Fr3LuS6Y2 in C2/m; PET-MAD-S 1.6+D3(BJ) (machine-learned potential); Voigt–Reuss–Hill shear modulus 25.50 GPa; VRH-averaged elastic modulus E 63.87 GPa; maximum phonon frequency at Γ (simulation cell) 266.5 1/cm; FrLuS2–FrYS2 mixing energy (R-3m endmembers as reference) -0.054 meV atom⁻¹; polycrystalline Poisson's ratio ν (Hill average) 0.252; speed of sound (longitudinal, polycrystalline) 3.658 km s⁻¹
IrO4Rb4 in C2/m; PBEsol; Voigt–Reuss–Hill shear modulus 14.79 GPa; VRH-averaged elastic modulus E 37.94 GPa; maximum local spin moment 1.275 Bohr magnetons; polycrystalline Poisson's ratio ν (Hill average) 0.283; speed of sound (longitudinal, polycrystalline) 3.054 km s⁻¹; shear sound speed (polycrystalline) 1.681 km s⁻¹